{"formula": "MoW2S5Se", "case": "two-dimensional structure", "xc": "HSE06@PBE", "remark": "doubtful", "valence band maximum below the vacuum level [eV]": 5.68}
{"formula": "Sr3HfNb2O9", "sg": "P4/mmm", "xc": "r²SCAN", "crystallographic density Dx [g/cm^3]": 6.373, "average nearest-neighbor distance ⟨dNN⟩ [Å]": 2.192, "cell length a [Å]": 4.056, "length of lattice vector c [Å]": 12.21, "mean Nb-site bond distance (CN = 6) [Å]": 2.026}
{"formula": "wurtzite lithium chloride", "xc": "GGA-PBEsol", "C33 [GPa]": 35.18, "C44 [GPa]": 8.16}
{"formula": "tetragonal ordered In0.5Al0.5P0.5Sb0.5", "sg": "P-4m2, No. 115", "case": "-2% uniaxial strain along [100]", "xc": "GGA-PBEsol", "softest optical mode frequency at q = 0 (negative if unstable) [cm⁻¹]": 41.17}
{"formula": "tetragonal Fe2Si5", "sg": "P4/mmm, No. 123", "case": "+1.5% biaxial strain in the (001) plane", "xc": "GGA-PBE", "cell length a [Å]": 2.723, "length of lattice vector c [Å]": 25.55, "crystallographic density Dx [g/cm^3]": 4.418, "average nearest-neighbor distance ⟨dNN⟩ [Å]": 2.360, "d_min(Fe–first shell) [Å]": 2.362, "distance from iron to the furthest atom in its first coordination sphere [Å]": 2.723}
{"formula": "anti-Ruddlesden-Popper Ca4Sb2O", "sg": "I4/mmm, No. 139", "xc": "r²SCAN", "remark": "without LO-TO splitting", "highest-frequency Γ mode without LO–TO splitting [cm⁻¹]": 352}
{"formula": "hexagonal WNbS2Se2", "sg": "P-6m2, No. 187", "xc": "PBE+D3(BJ)", "Fermi-level density of states [states/eV per atom]": 0.507}
{"formula": "BiSbSeTe2", "sg": "R3m", "xc": "PET-OMat-S+D3(BJ) (machine-learned potential)", "remark": "without LO-TO splitting", "highest-frequency Γ mode without LO–TO splitting [cm⁻¹]": 171}
{"formula": "NbTa3Si4", "sg": "Pmm2", "xc": "PET-OMat-S (machine-learned potential)", "V/N [Å^3/atom]": 16.1}
{"formula": "MoSiAs", "sg": "P4/nmm", "xc": "MACE-MPA-0 (machine-learned potential)", "bulk elastic modulus [GPa]": 187}
{"formula": "tetragonal ordered W0.5Mo0.5O3", "sg": "P4cc, No. 103", "case": "-0.8% biaxial strain in the (001) plane", "xc": "LDA", "calculated band gap Eg [eV]": 0.81}
{"formula": "Nb2CAs MAX phase", "sg": "P63/mmc, No. 194", "case": "+0.75% biaxial strain in the (0001) plane", "xc": "GGA-PBEsol", "density of states within about 0.2 eV of the Fermi energy [states/eV per atom]": 0.347, "strain-induced change in total energy [meV per atom]": 1.316, "mean biaxial stress (tension positive) [GPa]": 2.371}